| Compound | Space group | System | Functional | Result |
|---|---|---|---|---|
| hexagonal Mo1 S1 Se1 | P63mc | - | LDA | volume 18.0 Å^3/atom |
| PbSeO3 | P21/m | +0.8% biaxial strain in the (001) plane | rVV10 | maximum distance from Se to its first-shell neighbors 1.754 Å; strain perpendicular to the (001) plane -0.531 % |
| hexagonal Co4 Ge1 Sn1 | P-6m2 | - | MACE-MPA-0 (machine-learned potential) | minimum optical phonon frequency ω_min at the Γ point (imaginary modes negative) -89.05 cm^-1 |
| Co2PtNiSi4 | Pm | at 4.5 GPa | PBEsol | DOS near EF (about ±0.2 eV) 0.292 states/eV per atom |